First-principles data

Ca2 Cd1 Te6 Zn3 in #156; LDA; m_e*: 0.12 m0
YCN2F in Cmcm; r2SCAN; m_e*: 0.58 m0
Si3Ge2Sn in Imm2; PBEsol (remark: doubtful: the gap is so narrow that the bands may be inverted); m_e*: 0.25 m0
Bi1 O6 Pb2 Y1 in #12; PBEsol; m_e*: 0.51 m0